DFT results

ZnGe3Si4As2 in I-4m2 (temperature: 300, mass of: Si, mass: 72.6) was studied in Boltzmann equation in r2SCAN, with Si's mass set to 72.6, where its share of the lattice thermal conductivity that is tunnelling between modes at 300 K by the Boltzmann equation in r2SCAN, with one element's mass changed equals 0.54 %, its share of the heat-carrying phonons' scattering that is by four-phonon collisions at 300 K by the Boltzmann equation in r2SCAN, with one element's mass changed equals 8.3 %, its free path beyond which half of the heat is carried at 300 K by the Boltzmann equation in r2SCAN, with one element's mass changed equals 183.7 nm, its lattice thermal conductivity along a at 300 K by the Boltzmann equation in r2SCAN, with one element's mass changed equals 36.79 W/(m K), its lattice thermal conductivity along b at 300 K by the Boltzmann equation in r2SCAN, with one element's mass changed equals 36.79 W/(m K) and its lattice thermal conductivity along c at 300 K by the Boltzmann equation in r2SCAN, with one element's mass changed equals 20.64 W/(m K). Within r2SCAN, Cs4MgBi2 in R-3m is found to have a calculated band gap of 0.63 eV. Within Boltzmann equation in PBEsol, wurtzite AlN (temperature: 300, grain: 20) is found to have a mean lattice thermal conductivity at 300 K by the Boltzmann equation in PBEsol of 312.93 W/(m K), a lattice thermal conductivity in its worst direction at 300 K by the Boltzmann equation in PBEsol of 288.20 W/(m K), a ratio of the best direction's lattice thermal conductivity to the worst's at 300 K by the Boltzmann equation in PBEsol of 1.13, a mean width of the phonons, as a share of their frequency, at 300 K by the Boltzmann equation in PBEsol of 0.21 %, a share of the lattice thermal conductivity that is tunnelling between modes at 300 K by the Boltzmann equation in PBEsol of 0.03 % and a mean lattice thermal conductivity in grains of 20 nm at 300 K by the Boltzmann equation in PBEsol of 35.18 W/(m K). When it is measured, the thermal conductivity is 260 W/(m K) (substrate ceramic). HfTi2O6 in Pbcn was studied in HSE06, of the electrons alone, at long wavelengths, where its refractive index equals 2.269 and its birefringence equals 0.169. Within r2SCAN+rVV10, the (110) facet of (NO)(PF6) in P1 is found to have a surface energy of 0.24 J/m2. Within r2SCAN+rVV10, InGaS2 (001) in Pnma is found to have a surface energy of 0.58 J/m2. Cs4Sn2Br3Cl9 in Cmm2 was studied in G0W0 with spin-orbit coupling, where its calculated band gap equals 4.79 eV. CaBi3O6 in R-3 was studied in r2SCAN, from the Fermi surface, where its mean plasma frequency equals 2.72 eV. Cu3Ge (213) in I4/mmm was studied in r2SCAN, where its surface energy equals 1.13 J/m2. SrAl2GeO6 (100) in P21/c was studied in r2SCAN, where its surface energy equals 1.17 J/m2. Cu2Mg5Cd3I18 in P321 was studied in r2SCAN+rVV10, where its net moment equals 0.00 μB/atom. Within phonons alone in PBEsol, with the spins held in order, at 300 K, MnAlB4 in P6/mmm is found to have a phonon-limited resistivity at 300 K of 30.58 μΩ cm and a phonon-limited mean free path of electrons at 300 K of 5.9 nm.